DFT results

PBE spin-spin tensor run on ClV (q = +1) with a side-site Sn and a back-site Sn in zinc-blende SiC under applied strain components of 0%, +2% and −2% finished: D = 1485 MHz